When the (001) Ba4GeBr4 surface (space group #12) (10.0 Å slab) is calculated with HSE06, the ionization potential is 3.3 eV.
We ran rVV10 on a sheet of In2S3 (space group Cm) (1 layer) (remark: doubtful) and found that its ionization potential is 6.8 eV.
When the (11-20) LaAuO surface (space group #166) (4.1 Å slab) is calculated with vdW-DF2, the ionization potential is 4.1 eV.
When the (110) ordered InP0.5As0.5 surface (space group #31) (8.2 Å slab) is calculated with optB86b-vdW, the ionization potential is 5.0 eV.
When the (010) surface of CaNb2O6 (space group C2/m) (3.8 Å film) is calculated with r2SCAN, the ionization potential is 7.5 eV.
We ran HSE06 on the (100) Ag2SnS2Se surface (space group #36) (18.3 Å slab) and found that its ionization potential is 5.9 eV.
When a 2D form of ThSe2Cl2 (space group #12) (3L) is calculated with r2SCAN+D3(BJ), the ionization potential is 6.0 eV.
When a substitutional Rh impurity at the Co site (RhCo) in a sheet of CoAlCl6 (1-in-4 replacement) is calculated with LDA, the ionization potential is 6.7 eV.
We ran PBEsol+D3(BJ) on the (11-20) CdHgSSe surface (space group #156) (8.5 Å slab) and found that its ionization potential is 5.8 eV.
When the (311) alpha-CaF2 surface (11.5 Å slab) is calculated with HSE06, the ionization potential is 8.8 eV. Measurements on CaF2 (Fm-3m) find an ionisation energy of 11.96 eV (printed as work function, counted from valence band top).
When a (11-20)-oriented film of FrLuS2 (~8 Å thick, indexed on the ordered crystal's axes, outermost Fr replaced by Rb) is calculated with HSE06, the ionization potential is 5.0 eV.
We ran LDA on the (101) Tl2SeI4 surface (space group #139) (17.6 Å slab) and found that its ionization potential is 5.4 eV.